{"compound": "SnSiS₄", "space_group": "I4̄", "method": "LDA", "me* [m0]": 0.34}
{"compound": "WSn₂", "space_group": "P6₂22", "method": "PET-OMAD-S (machine-learned potential)", "ΔEf [eV per atom]": 0.41}